We ran r2SCAN on Ga2NAs [Pmn21] and found that its density of states within about 0.4 eV of the Fermi level is 0.069 states/eV per atom.